Computed values

PBEsol run on pyrite FeS2 (Pa-3), (001) surface, 8.0 Å film (remark: doubtful) finished: electron affinity = 4.50 eV